magnesium nickel fluoride MgNiF6 (space group R-3, No. 148) by r2SCAN+U => lattice thermal conductivity along the a axis at 300 K from the Boltzmann transport equation with r2SCAN+U 9.23 W/(m K), lattice thermal conductivity along the b axis at 300 K (BTE, r2SCAN+U) 9.23 W/(m K), c-axis lattice thermal conductivity at 300 K from the Boltzmann transport equation with r2SCAN+U 12.23 W/(m K), r2SCAN+U Boltzmann-transport lattice thermal conductivity κl along the highest-κ direction at 300 K 12.23 W/(m K), r2SCAN+U BTE phonon MFP at 50% thermal conductivity accumulation at 300 K 37.1 nm, average lattice thermal conductivity of the isotopically pure crystal at 300 K (BTE, r2SCAN+U) 10.29 W/(m K)